DFT results

Q: What does PBE0-D3(BJ) give for the gas-phase reaction CrO2 → CrO + O?
A: The Cr-O distance to the leaving ligand in the reactant is 1.585 Å, the total Wiberg-Mayer bond order to the leaving ligand is 1.72, the relaxed force constant of the bond that breaks is 752 N/m, the Bader charge on the leaving ligand in the reactant is -0.87 e and the electronic dissociation energy to unrelaxed fragments is 487 kJ/mol.